Task: estimate the LDA on rescaled PBEsol geometries result for the B step (close-packed, with a triangular microfacet) on the N-ended (111) surface of TiN [Fm-3m] (unreconstructed, one layer high, from the vicinal (221) surface with terraces 8.6 Å wide, lowest-energy edge termination in PBEsol at midway chemical potentials, whose least coordinated atom is N with 3 neighbours, with 0.67 fewer N atoms per period than the crystal and its terraces would have) (remark: such dipoles came out smaller than the few measured ones).
Answer: step-induced dipole moment μ per edge repeat (μ > 0 lowers the work function) 1.496 D